First-principles data

SnInAg$_{2}$ (P3m1, no. 156); DFT (PBEsol); energy of formation 0.07 eV per atom
ordered Na$_{0.5}$Li$_{0.5}$YSe$_{2}$ (Cm, no. 8); DFT-LDA (remark: doubtful: it includes the strain energy of another functional's geometry); energy of formation -1.70 eV per atom
HfPbBa$_{2}$O$_{6}$ (P4/mmm, no. 123); SevenNet-0 (machine-learned potential); energy of formation -2.57 eV per atom
ZrSiC$_{2}$ (P6$_{3}$mc, no. 186); PET-MAD-S 1.6 (machine-learned potential); energy of formation -0.11 eV per atom
ZrNb2CrN4 (Cm); MACE-MPA-0 (machine-learned potential); energy of formation -0.88 eV per atom
ordered Ta$_{0.4}$Nb$_{0.6}$N (C2/m, no. 12); SevenNet-l3i5 (machine-learned potential); energy of formation -0.93 eV per atom
VPtTe4 (P2/m); PET-OMat-S (machine-learned potential); energy of formation -0.31 eV per atom
scandium(III) nitride (ScN) (P-6m2, no. 187); rev-vdW-DF2; energy of formation -1.69 eV per atom [measured: ScN (Fm-3m): formation enthalpy -284.5 kJ/mol (single crystal, 298 K)]
ScIn3N4 (P3m1); DFT (PBE); energy of formation -0.51 eV per atom
In$_{3}$BP$_{4}$ (P-43m, no. 215); r2SCAN meta-GGA; energy of formation -0.19 eV per atom
Al$_{2}$BiLaO$_{6}$ (P4$_{2}$/mcm, no. 132); DFT (PBEsol); energy of formation -2.75 eV per atom
ordered In$_{0.5}$AlGa$_{0.5}$Se$_{3}$ (R3, no. 146); MACE-MPA-0 (machine-learned potential); energy of formation -0.58 eV per atom